Within r²SCAN+U, PbMn(PO4)2 (C2/m) is found to have a nearest-neighbour P–O distance of 1.51 angstrom, a nearest-neighbour Mn–O distance of 1.85 angstrom and a nearest-neighbour Pb–O distance of 2.61 angstrom. La2Pd4AgGa3 (P-4m2) was studied in DFT-r2SCAN, where its electric field gradient Vzz at La equals -4.26 ×10²¹ V/m², its lanthanum electric field gradient (EFG) asymmetry parameter equals 0.55, its modulus of the lanthanum nuclear quadrupole coupling e²Qq/h equals 21.2 MHz, its highest La NQR frequency equals 4.41 MHz, its electric field gradient Vzz at Ag equals 2.62 ×10²¹ V/m² and its silver electric field gradient (EFG) asymmetry parameter equals 0.00. Within DFT-r2SCAN, HfMn₆Sn₆ (P6/mmm) is found to have a modulus of rigidity (G) of 51.1 GPa, a Young modulus of 122 GPa, a Poisson's ratio ν of 0.19, a crystal density of 8.34 g/cc, a bulk modulus of 65.8 GPa and a universal elastic anisotropy index of 0.07. Sr₂N₂F (C2/c) was studied in DFT-r2SCAN, where its strontium 4d density of states at the Fermi energy per eV per strontium atom equals 0.066, its nitrogen 2p density of states at the Fermi energy per eV per nitrogen atom equals 0.19 and its fluorine 2p density of states at the Fermi energy per eV per fluorine atom equals 0.003.